{"compound": "Ni3Au", "space_group": "P63/mmc", "method": "MACE-MPA-0 (machine-learned potential)", "compression modulus [GPa]": 164}
{"compound": "HfTa7", "space_group": "P4/mmm", "method": "r2SCAN", "ρ [g/cm³]": 16.19, "average nearest-neighbor distance ⟨d_NN⟩ [angstrom]": 2.869, "cell parameter a [angstrom]": 4.711, "c [angstrom]": 6.678, "average nearest-neighbor distance at the 8-coordinate Hf site [angstrom]": 2.925}
{"compound": "TaW3Cu2", "space_group": "Cmmm", "method": "r2SCAN", "density of states N(E) averaged over approximately E_F ± 0.2 eV [states/eV per atom]": 0.658, "Voigt–Reuss–Hill shear modulus [GPa]": 81.05, "polycrystalline Young's modulus (Hill) [GPa]": 217.9, "isotropic Poisson ratio (VRH)": 0.344, "aggregate compressional wave velocity V_P [km/s]": 4.628, "polycrystalline transverse sound velocity [km/s]": 2.255}
{"compound": "ScSb3Se4Te2", "space_group": "Cm", "system": "uniaxial strain ∥ [010]: -3%", "method": "r2SCAN+D3(BJ)", "orientationally averaged effective hole mass (harmonic average) [m_e]": 0.486, "total energy per atom referenced to zero strain [meV per atom]": 6.021, "uniaxial stress (+ tensile, − compressive) [GPa]": -2.235}
{"compound": "CaAuP", "space_group": "I-4m2", "method": "PET-OMat-S (machine-learned potential)", "Voigt–Reuss–Hill shear modulus [GPa]": 24.90, "polycrystalline Young's modulus (Hill) [GPa]": 66.43, "elastic tensor component C11 [GPa]": 90.94, "elastic tensor component C12 [GPa]": 45.34, "elastic tensor component C13 [GPa]": 52.10, "elastic tensor component C33 [GPa]": 132.0}
{"compound": "Nb4W2CoNi", "space_group": "R-3m", "system": "-1% biaxial strain in the (0001) plane", "method": "optPBE-vdW", "total magnetic moment per atom [μB/atom]": 0.10}
{"compound": "Mg3RuPd2Ge3", "space_group": "P-62m", "method": "TM", "remark": "doubtful: it includes the strain energy of another functional's geometry", "E_f [eV/atom]": -0.47}
{"compound": "FeB", "space_group": "P-6m2", "method": "r2SCAN", "density of states N(E) averaged over approximately E_F ± 0.2 eV [states/eV per atom]": 0.405, "average electron speed at the Fermi level [10⁵ m/s]": 3.928}
{"compound": "Ti7MnB8", "space_group": "Cm", "method": "PBEsol", "ρ [g/cm³]": 4.949, "average nearest-neighbor distance ⟨d_NN⟩ [angstrom]": 2.033, "cell parameter a [angstrom]": 8.944, "b-axis lattice constant [angstrom]": 6.010, "c [angstrom]": 5.949, "∠(a, c) of the conventional cell [deg]": 90.72}
{"compound": "Y3Ga2Al2N7", "space_group": "R3m", "method": "HSE06", "conduction-band effective mass [m_e]": 0.37}
{"compound": "Zn3HgSe4", "space_group": "Pmm2", "method": "HSEsol", "conduction-band effective mass [m_e]": 0.10}
{"compound": "Nb2Ga", "space_group": "I4/mmm", "method": "PBEsol", "compression modulus [GPa]": 173}
{"compound": "B2 YPd", "method": "PET-MAD-S 1.6 (machine-learned potential)", "elastic-constant Debye temperature T_D [K]": 231.7}
{"compound": "YPd2Zn3", "space_group": "P6/mmm", "system": "using the YPd2Al3 cell parameters", "method": "HSE06", "density of states N(E) averaged over approximately E_F ± 0.2 eV [states/eV per atom]": 0.468}
{"compound": "tetragonal CHN", "space_group": "I4mm", "system": "at 3 GPa", "method": "r2SCAN+D3(BJ)", "conduction-band effective mass [m_e]": 1.18}
{"compound": "MnFeHfGe2", "space_group": "I-4m2", "method": "PET-OMat-S (machine-learned potential)", "remark": "without LO-TO splitting", "top zone-centre optical mode [1/cm]": 296}
{"compound": "CdHg2S2Se", "space_group": "R3m", "system": "biaxial ε_∥ = -2.25%, (0001) plane", "method": "r2SCAN+D4", "remark": "doubtful: the gap is so narrow that the bands may be crossed or inverted", "computed band-gap energy [eV]": 0.06}
{"compound": "RuCuCo", "space_group": "P3m1", "method": "PET-OMat-S (machine-learned potential)", "volume [Å³ per atom]": 12.5}
{"compound": "NbCo", "space_group": "Pmma", "method": "MACE-MPA-0 (machine-learned potential)", "volume [Å³ per atom]": 14.2}
{"compound": "LuCoNiAs2", "space_group": "P4/nmm", "method": "r2SCAN", "E_f [eV/atom]": -0.72}
{"compound": "Sb3Ga3N5As", "space_group": "P3m1", "method": "LDA", "density of states N(E) averaged over approximately E_F ± 0.4 eV [states/eV per atom]": 0.237}
{"compound": "CoCu", "space_group": "R-3m", "method": "PBEsol", "E_f [eV/atom]": 0.14}
{"compound": "Mg6ZnAl", "space_group": "P4/mmm", "method": "r2SCAN", "ρ [g/cm³]": 2.459, "average nearest-neighbor distance ⟨d_NN⟩ [angstrom]": 3.045, "cell parameter a [angstrom]": 4.308, "c [angstrom]": 8.668, "average nearest-neighbor distance at the 12-coordinate Zn site [angstrom]": 3.045}
{"compound": "Ag2HfSe3", "space_group": "C2/m", "method": "HSE06", "average nearest-neighbor distance at the 7-coordinate Ag site [angstrom]": 2.893}